{"formula": "Cs3SbO4", "sg": "Pnma", "xc": "r2SCAN with spin–orbit coupling", "valence-band spin splitting Δv [meV]": 0.00, "valence-band spin-splitting coefficient α [eV Å]": 0.00, "conduction-band spin splitting Δc [meV]": 0.00, "conduction band spin splitting parameter αc [eV Å]": 0.00}
{"formula": "Rb3Hg2Br7", "sg": "#65", "xc": "r2SCAN with spin–orbit coupling", "valence-band spin splitting Δv [meV]": 0.00, "valence-band spin-splitting coefficient α [eV Å]": 0.00, "conduction-band spin splitting Δc [meV]": 0.00, "conduction band spin splitting parameter αc [eV Å]": 0.00}